First-principles data

Formula; Space group; Method; Theoretical VBM–CBM gap [eV]
Ba5 O21 Y8 Zn4; I4/m; hybrid DFT (HSE06); 4.90
As2 Ca1 Ga2 O7; R32; hybrid DFT (HSE06); 5.30